Computed values

Q: What does CCSD(T)//ωB97X-D3(BJ) give for the gas-phase dissociative ionization e⁻ + RuH2(CO)2 → RuH(CO)2 + H⁺ + 2 e⁻ (remark: not checked against measurements)?
A: The thermochemical threshold Eth(0 K) is 16.63 eV.

Task: estimate the HISS result for the carbon interstitial in β-N4Si3 (net spin 1 μB at charge +1 and 2 μB at charge 0, in a metastable form at charge +1) (remark: such values missed their lab check).
Answer: photon energy of vertical emission on electron capture at charge +1, if radiative 2.30 eV and vertical excitation energy from the VBM to the defect level, initial charge state +1 4.32 eV

Task: estimate the r2SCAN-D4//ωB97X-D3(BJ) result for gaseous SnCl3(OEt) (name: trichloro(ethoxo)tin) (remark: not checked against measurements; the ion is at best metastable).
Answer: adiabatic ionisation energy 9.57 eV

Q: What does transition-state theory on HSE06-D3(BJ)//r2SCAN+rVV10 give for the reaction [C4H12NSi]* + Ru(PhEt)(Et-chd) → [C4H12NSi]Ru(PhEt)* + Et-chd (Ru(PhEt)(Et-chd) = (1-ethyl-1,4-cyclohexadiene)(ethylbenzene)ruthenium) at a full inhibitor layer of bis(dimethylamino)dimethylsilane (bound by SiMe2(NMe2)2 + H* → SiC4H12N* + C2H7N; 0.7 per nm²) on methylated amorphous SiO2 (a model of SiOCH), with 2.8 Si-CH3 and 1.4 OH per nm² (1.45 nm² cell, gas at 10 Pa) (remark: not checked against measurements; from a constrained structure, not a true saddle; one patch of a glass that a learned potential made; other bonds change too; the slab may have a lower form; with estimated vibrations)?
A: The log10 of the net rate per site in s⁻¹ at 150 °C, ignoring competing reactions is -28.8, the log10 of the net rate per site in s⁻¹ at 250 °C, ignoring competing reactions is -23.8 and the log10 of the net rate per site in s⁻¹ at 350 °C, ignoring competing reactions is -20.4.